Task: estimate the r²SCAN+rVV10 result for one phosphorus atom on free-standing monolayer hexagonal BN with a B monovacancy whose 3 surrounding atoms are replaced by O (remark: bonds of the sheet break open; the atom probably desorbs more easily than it passes; assumes that the spin changes freely).
Answer: ΔZPE of the barrier for passing through the sheet, from the landing site 0.05 eV

Task: estimate the LC-ωPBE-D3(BJ)/SMD//B3LYP-D4 result for the aqueous cleavage of the Si-B bond of SiF3-BH3⁻ (a cluster model of boron-doped silicon) by water (associative pathway in pure water, 3 extra explicit H2O) (remark: this method missed its lab check).
Answer: Gibbs energy ΔG of the post-reactive complex relative to the reactants at infinite separation (25 °C) -30.1 kJ mol⁻¹

Task: estimate the PBEsol + Landauer transport result for manganese at a Σ3 (110) twist grain boundary in body-centered cubic molybdenum (on Mo sites, solute coverage 2.37 atoms/nm²) (remark: the same calculation in r2SCAN missed its lab check on pure metals' clean boundaries; the functionals differ widely on the added resistance; what a magnetic solute adds depends strongly on the functional; the functionals differ on the solute's moment; may not be converged).
Answer: increase in resistance-area product over the clean boundary 0.085 fΩ m², specific resistance (resistance × area) 0.826 fΩ m², mean electron reflection probability 49.7 % and area-normalized Landauer conductance 0.6021 ×10¹⁵ S/m²

Q: What does rev-vdW-DF2 give for an ordered monolayer of the thiol C11H25NS (R-SH → RS* + ½ H2, R = 11-aminoundecyl) on adsorbate-free TiN(100) (remark: not checked against measurements; a small difference, which magnifies errors)?
A: The ΔE per added molecule (3.20 → 3.74 molecules/nm², ΔE < 0 favorable) is -1.6 eV and the ΔE per added molecule (3.74 → 4.48 molecules/nm², ΔE < 0 favorable) is -2.5 eV.

Task: estimate the r²SCAN+rVV10 result for polar Pca2₁ Hf0.5Zr0.5O2 containing Sr on 3.12% of cation sites together with compensating O-site vacancies on 1.56% of O sites (εxx = εyy = +3% referred to the polar phase's (001) plane, this phase's own lowest-energy orientation, one SQS realization, Zr16Hf15SrO63).
Answer: mean Bader charge on Sr atoms 1.60 e, mean Bader charge on Hf atoms 2.73 e, mean Bader charge on Zr atoms 2.69 e and mean Bader charge on O atoms -1.36 e

Q: What does harmonic transition-state theory on RPBE//rev-vdW-DF2 give for the reaction CH2CH(CH2)NC(CH2)NC(CH2)CH2* → CH2C(CH2)NC(CH2)N* + CH2CHCH2* on Ni/Si-terminated NiSi(010) (axes b < a < c) (remark: may include a sideways shift of the top layer, which this method favours)?
A: The log10 of the forward rate constant in s⁻¹ at 200 °C is 6.1, the log10 of the forward rate constant in s⁻¹ at 300 °C is 7.4 and the log10 of the forward rate constant in s⁻¹ at 400 °C is 8.4.

Q: What does DD-RSH-CAM give for a Mo interstitial (Mo_{i}) in HfSiO4 (#141)?
A: The shortest Mo–O separation, defect charge +4 is 1.81 Å.

Task: estimate the HSE06 result for a Fe-for-Si substitution (Fe_{Si}) in 3C-SiC (#216) (3C polytype, charge 0, spin 2, about C3v symmetry, nucleus: Si with 4 C at 1.88 to 1.89 Å, 3.07 Å from the atom with the most spin, mean of 3 alike) (remark: may be spin-contaminated).
Answer: Voronoi spin population of the atom 0.010 electrons, atomic s spin population ρs (PAW sphere) 0.002 electrons, Np↑ − Np↓ in the atom's PAW sphere 0.001 electrons and d-projected spin magnetization within the atom's PAW sphere 0.003 electrons

Q: What does harmonic transition-state theory on optB88-vdW//rev-vdW-DF2 give for the reaction RhCp(CO)2* → RhCp(CO)* + CO* on Rh(211) precovered with 7.3 CO per nm² (slab area 1.78 × 10⁻¹⁴ cm² per cell) (remark: the same calculation in rev-vdW-DF2 missed its lab check on clean surfaces' barriers; may be too fast, as any rise to the separated fragments isn't counted)?
A: The log10 of the forward rate constant in s⁻¹ at 200 °C is 11.7, the log10 of the forward rate constant in s⁻¹ at 300 °C is 12.0, the log10 of the forward rate constant in s⁻¹ at 400 °C is 12.1 and the log10 of the reactive sticking coefficient at 300 °C, neglecting site blocking by the layer is 0.0.

Q: What does optB88-vdW//rev-vdW-DF2 give for Ir(CH2CHCH2)3 adsorbed on Ir(211) already carrying 5.5 H adatoms per square nanometre (slab area 1.82 × 10⁻¹⁴ cm² per cell) (remark: the same calculation in rev-vdW-DF2 missed its lab check on clean surfaces)?
A: The adsorption energy ΔE_ads (exothermic negative) is -3.36 eV and the change in adsorbate binding energy from the clean surface (positive = weakened, negative = strengthened) is 1.97 eV.

Task: estimate the RPBE//rev-vdW-DF2 result for the surface reaction SiH2I2_ad → SiH2I_ad + I_ad on Si-terminated NbSi2(10-12) in the presence of 16.3 coadsorbed F per nm² (slab area 1.53 × 10⁻¹⁴ cm² per cell) (remark: the surface itself rearranges; the layer rearranges into a higher form than its reference, and a lower one may exist; an adsorbed state may be short-lived; the layer has a lower arrangement that the search missed; may include a further rebuilding of the surface; only an estimate, as no saddle converged).
Answer: reverse reaction barrier with respect to separately adsorbed products 0.83 eV

Q: What does r2SCAN give for a Ge–Hf defect pair (Ge_{Y}–Hf_{Y}) in cubic Y2O3 (charge 0, on the Y site with 6 O at 2.28 Å and the Y site with 6 O at 2.25 to 2.33 Å, atom: Ge with 3 O at 2.00 to 2.05 Å, part of the defect)?
A: The ground-state Bader charge of Ge is 1.28 e.

Task: estimate the r²SCAN+rVV10 result for a wurtzite Al0.86Sc0.14N(0001) film sandwiched between N-terminated VN(111) electrodes under short-circuit conditions (film thickness: 8 cation planes, alloy order: zigzag minority-cation chains, electrodes: rock-salt VN strained to the film, interfaces: abrupt, single domain, plane order: tail to head of P) (remark: not checked against measurements; an electrode reconstructed).
Answer: mean net Bader charge on the cations of cation layer 1 2.32 e, mean net Bader charge on the cations of cation layer 2 2.33 e, mean net Bader charge on the cations of cation layer 3 2.33 e, mean net Bader charge on the cations of cation layer 4 2.33 e, mean net Bader charge on the cations of cation layer 5 2.33 e and mean net Bader charge on the cations of cation layer 6 2.33 e

Q: What does TASK on r²SCAN geometries give for GaAs (F-43m) with Zr on 1.56% of the Ga sites (3.4×10²⁰ cm⁻³) (periodic array of neutral dopants, at the undoped r2SCAN lattice, no spin-orbit coupling) (remark: not checked against measurements; one dopant per cell can't show mixed charge states)?
A: The free carriers per dopant in the host bands is 0.00.

Task: estimate the r2SCAN result for an Y–H defect pair (Y_{Al}–H_{i}) in wurtzite AlN (#186) (charge +1, Cs symmetry, local vibrational mode: the highest of 4, mainly a stretch of N-H).
Answer: H→D isotope shift of the defect's harmonic vibrational frequency -904.8 1/cm, harmonic frequency ratio r = ω(H)/ω(D) for deuterium substitution of the defect's hydrogen 1.370 and harmonic wavenumber shift Δν for ¹⁵N-for-¹⁴N substitution at one nitrogen atom 1.02 Å from the defect's hydrogen -6.9 1/cm

Q: What does r2SCAN give for an extra S atom in amorphous TiSi (in one cell, at the highest saddle of the easiest endless path, with nearby atoms Ti 2.26, Si 2.29, Ti 2.33, Ti 2.39, Ti 2.51, Ti 2.83 Å away) (remark: a learned potential made the glass; no mode is imaginary here, as the unstable one also moves the host)?
A: The vibration frequency of the softest of the three sulfur modes in a static host is 35 1/cm, the ν2 of S (fixed host, ν1 ≤ ν2 ≤ ν3) is 293 1/cm and the highest of the three normal-mode frequencies of sulfur in a rigid host is 415 1/cm.